monoclinic Cd2 Hg1 S1 Se1 Te1 in C2 | r2SCAN | E<sub>form</sub> -0.52 eV atom⁻¹
ordered W<sub>0.8</sub>Mo<sub>0.2</sub>S<sub>2</sub> in R3m, #160 | HSE06+D3(BJ) | calculated widest band gap in the vicinity of the Fermi level 1.299 eV | calculated electronic gap between occupied and empty levels 1.299 eV
Ni3Sn-type Pt<sub>3</sub>U(0001), film 9.9 angstroms in thickness | r2SCAN (remark: doubtful) | γ<sub>surf</sub> 1.38 J m-2
Pd<sub>4</sub>PtTa<sub>2</sub>(100) in C2/m, #12, film 13.3 angstroms in thickness | SOGGA | electronic DOS in a window of about ±0.2 eV centered on the Fermi energy 0.594 states/eV per atom
SnPb<sub>2</sub>CaTe<sub>4</sub> in P2/m, #10, substitutional In impurity at the Sn site, 1/4 substitution | r2SCAN | lattice parameter a 7.920 Å | length of lattice vector b 4.554 Å | c-axis lattice parameter 7.920 Å | ⟨d<sub>NN</sub>⟩ (dopant site, 6-fold coordination) 3.175 Å | relative change in mean atomic volume -0.374 %
CuZr<sub>2</sub>Hf(110) in P4/mmm, #123, film 6.7 angstroms in thickness | optB88-vdW | vacuum work function 4.01 eV
YGe2TaO8 in I-4 | r2SCAN | calculated widest band gap in the vicinity of the Fermi level 3.909 eV | calculated electronic gap between occupied and empty levels 3.909 eV
RhMnSrGe<sub>2</sub>, thin film exposing the (100) face, thickness of about 8 Å, with substitution of the outermost Mn by Fe | r2SCAN (remark: doubtful) | vacuum work function 3.82 eV